DFT results

When InTaO2F2 (space group P4/mmm) is calculated with HSE06 hybrid DFT, the calculated band gap is 3.1 eV.
When CaMgSn (space group F-43m) is calculated with HSE06 hybrid DFT, the calculated band gap is 1.0 eV.
When HgBe4I10 (space group I-4) is calculated with r2SCAN meta-GGA, the calculated band gap is 2.8 eV.
When KDyTe2 (space group R-3m) is calculated with HSE06 hybrid DFT (remark: 4f levels left out), the calculated band gap is 1.9 eV.
When RaSc2O4 (space group Pnma) is calculated with TASK, the calculated band gap is 4.5 eV.
When Sn2SbTe3 (space group P-3m1) is calculated with r2SCAN meta-GGA, the calculated band gap is 0.0 eV.
When AgCuB2Se4 (space group I-4) is calculated with HSE06 hybrid DFT, the calculated band gap is 2.6 eV.
When W2ReTc (space group Fm-3m) is calculated with DFT (PBEsol), the calculated band gap is 0.0 eV.
When pilsenite (Bi4Te3) is calculated with r2SCAN+rVV10, the calculated band gap is 0.0 eV.
When zinc-blende BeS is calculated with r2SCAN+rVV10, the calculated band gap is 3.5 eV. In experiments on BeS (F-43m), the band gap is 5.5 eV.
We ran r2SCAN+rVV10 on RuPtP6 (space group Pn-3) and found that its calculated band gap is 0.0 eV.
When AuGaO2 (space group R-3m) is calculated with HSE06 hybrid DFT, the calculated band gap is 1.0 eV.